First-principles data

crystal, space group, system, theory, remark, result
hafnon (hafnium orthosilicate), -, "substitutional Bi impurity at the Si site (BiSi), μ_i = μ_i(pure element) for every species", HSE06 hybrid DFT, not checked against measurements, formation energy in the -4 charge state with the Fermi level at the valence band maximum 32.72 eV
a-Y2Si2O7, -, "reaction Si-O + NH3 → Si-NH2 + H-O of one molecule with one Si-O bond, at one 1.65 Å bond selected for low product energy, attacked Si coordinated by 4 O, leaving O by 1 Si and 2 Y, its other bonds at 92° and 122° to the breaking bond", rev-vdW-DF2 on r²SCAN+rVV10 geometries, not checked against measurements; a learned potential made the glass; other bonds change too; the search is unsure in glasses with a metal, encounter complex energy relative to the infinitely separated molecule and glass 1.40 eV
amorphous SiCN:H dielectric whose H atomic fraction is 21% (represented by Si46N32C26H28), -, "reaction Si-N + H2 → Si-H + H-N of one molecule with one Si-N bond, at one 1.84 Å bond picked for a low product, with the attacked Si bonded to 1 N and 3 C, and the leaving N to 3 Si at angles of 84° and 132° to the bond", transition-state theory on r²SCAN+rVV10, not checked against measurements; the glass is a bond-switching model; this glass's gap and easiest reactions may be those of defects; no tunnelling or back reaction, "log10 of the first-order rate constant in s⁻¹ at 400 °C for a molecule adjacent to the bond 0.0; log10 per-bond rate (s⁻¹, equilibrated with 1 bar of gas, 400 °C) -3.0; log10 of the first-order rate constant in s⁻¹ at 900 °C for a molecule adjacent to the bond 4.1; log10 per-bond rate (s⁻¹, equilibrated with 1 bar of gas, 900 °C) 1.2"
"reconstructed hydroxylated tetragonal SrTiO3(001), SrO-terminated, with OH bridging two Sr and lattice OH, after adsorbing 0.8 HF per nm²", -, lateral cell area of 1.21 nm², r²SCAN+rVV10, "a rebuilt layer, which a real surface needn't reach; from a provisional projection", "⟨ICOHP⟩ of F–Sr bonds, added F bound to 2 Sr -0.96 eV; ⟨ICOBI⟩(F–Sr), added F, CN_Sr = 2 0.11"
the aqueous cleavage of the Ge-O bond of Ge(OH)3-OH by water, -, "3 further explicit waters, in pure water, associative path", ωB97M-V/SMD//B3LYP-D4, this method missed its lab check, gas-phase electronic term ΔE‡_gas of the Gibbs energy of activation at 25 °C -7.7 kJ/mol; continuum solvation term of the activation Gibbs energy ΔG‡ at 25 °C 7.2 kJ/mol; zero-point correction to the Gibbs free energy barrier at 25 °C 12.3 kJ/mol; thermal enthalpy contribution to ΔG‡ at 25 °C -5.3 kJ/mol; entropic barrier −TΔS‡ at 25 °C 55.0 kJ/mol
"hydroxylated wurtzite ZnO(0001), with 5.6 bridging OH per nm²", -, "C atom (in C4H10Al; bonded to 2 H, C and Al; C-C 1.54 Å, C-Al 1.97 Å) of reacted AlEt3 (split into C4H10Al (on O) and C2H5 (on Zn)), coverage 0.92 per nm²", r²SCAN ΔSCF on r²SCAN+rVV10 geometries, "its lab check passed, but had no case like this; the slab has an unscreened polarization field; the slab's own field lowers the top's lines by roughly 0.2 eV against the substrate's; other products may be lower", "C 1s core-level binding energy (CLBE, from the surface's pre-adsorption vacuum level, aligned to one measured peak) 286.69 eV"
wurtzite aluminum nitride, -, "substitutional W impurity at the Al site (WAl), charge +2, spin 1/2, about Cs symmetry, nucleus: Al with 4 N at 1.86 to 1.95 Å, 3.21 Å from the atom with the most spin, mean of 2 alike", r²SCAN on HSE06 geometries, the isotropic part lacks core polarization, isotropic ²⁷Al HFCC 9.87 MHz; b(²⁷Al) = (A_∥ − A_iso)/2 1.09 MHz
ZrC, Fm-3m, Ag migration by the interstitial mechanism, r2SCAN meta-GGA, -, "Q_Bader(Ag), lowest-energy state -0.75 e; m_Ag, lowest-energy state 0 μB; ground-state relaxation volume 26.9 Å3; closest Ag-C contact in the lowest-energy structure 2.55 angstrom; closest Ag-Zr contact in the lowest-energy structure 2.58 angstrom"
clean Ge(001)-(2×1) surface, -, "reaction GeH3SiH3(g) → GeH2SiH3* + H* (dissociative adsorption) at neighbouring atoms of two dimers in one row (bare Ge and bare Ge), 2.56 nm² slab cell", transition-state theory on r²SCAN+rVV10, this method missed its lab check on barriers, "decadic logarithm of the rate per available site in 1/s, from the gas phase over the barrier, at 1 Torr and 300 °C 1.6; decadic logarithm of the rate per available site in 1/s, from the gas phase over the barrier, at 1 Torr and 400 °C 1.5; decadic logarithm of the rate per available site in 1/s, from the gas phase over the barrier, at 1 Torr and 500 °C 1.4; log10(k/s⁻¹) from the adsorbed state at 300 °C 7.9; log10(k/s⁻¹) from the adsorbed state at 400 °C 8.4; log10(k/s⁻¹) from the adsorbed state at 500 °C 8.9"
face-centered cubic platinum, -, "vacancy-mediated Sn diffusion on the Pt sublattice, path: the lowest for long-range travel", DFT (PBEsol), this method missed its lab check, "energy barrier to migration with the cell volume changed hydrostatically by -1.5% 1.518 eV; energy barrier to migration with the cell volume changed hydrostatically by +1.5% 1.381 eV; E_m at -2% biaxial (111) in-plane strain, most favourable orientation 1.431 eV; E_m at +2% biaxial (111) in-plane strain, most favourable orientation 1.343 eV; E_m under [100] uniaxial stress at -1% strain (most favourable orientation) 1.395 eV; E_m under [100] uniaxial stress at +1% strain (most favourable orientation) 1.347 eV"
amorphous oxide with a metal composition of In:Ga:Zn = 2:3:1, -, "In atom (bonded to 5 O; 3.32 Å from the defect) at interstitial H (charge -1; as H on metal; nearest metals Ga at 1.9 Å, In at 1.9 Å, Ga at 3.0 Å, Ga at 3.2 Å and Ga at 3.3 Å)", r2SCAN meta-GGA, "such values missed their lab check, which had only other elements; a learned potential made the glass; usually not the lowest form at this charge", C_Q(¹¹⁵In) 308 MHz; η_Q 0.88
the reaction CH3CH2I* → CH3CHI* + H* on Ru(0001) precovered with 5.9 CH3 per nm², -, 1.02 nm² cell, RPBE//rev-vdW-DF2, not checked against measurements; an adsorbed state may be short-lived, Δ_rE for separately adsorbed species 0.74 eV
dimerized Si0.5Ge0.5(100)-2×1 with one H adsorbed at each end of every dimer, -, "reaction Si-H* + Si2Cl6 → Si-Si(SiCl3)Cl2* + HCl (ligand exchange on a hydrogen-ended surface; SiCl3 = trichlorosilyl), 1.22 nm² slab cell", r²SCAN+rVV10, not checked against measurements; one random arrangement of the alloy, "pre-reaction adsorption energy, negative when bound -0.49 eV; reaction energy ΔE, separated reactants → separated products 0.36 eV; reaction energy from separated reactants to separated products, best site found 0.28 eV; reaction energy ΔE, separated reactants → adsorbed products (before desorption) 0.32 eV; ΔE_des of the gaseous product 0.04 eV"
(101) surface of α-cristobalite SiO2 with 4.9 Q³ silanols/nm², -, "band of the bend of OH bonded to Al and Si (one mode per cell) at the reacting site after the step Al-O-H* + HfCl4 → Al-O-HfCl3* + HCl (earlier: AlMe3 monomer binds at O-H and loses Me as CH4, then H2O replaces the grafted group's Me with OH, releasing CH4 (twice)), lateral cell size 1.6 nm²", r²SCAN+rVV10, not checked against measurements; the product may have lower forms, IR intensity per cell with the field normal to the surface 100 km/mol
"hydroxylated α-Al2O3(0001), with 15.3 bridging OH per nm²", -, "band of the symmetric Ru-C stretch of CH bonded to two C and Ru (one mode per cell) at the reacting site after the step O-H* + Ru(EtCp)2 → O-Ru(EtCp)* + EtCpH, 1.4 nm² cell", rev-vdW-DF2, "not checked against measurements; the product may have lower forms; less sure, as it couples to atoms that were held", IR intensity per cell with the field normal to the surface 2.1 km/mol
CH3CO adsorbed on Al/Ru-terminated RuAl(110), -, -, RPBE//rev-vdW-DF2, the same calculation in rev-vdW-DF2 missed its lab check, E_f [CH4(g)/H2O(g)/H2(g) reference] 2.11 eV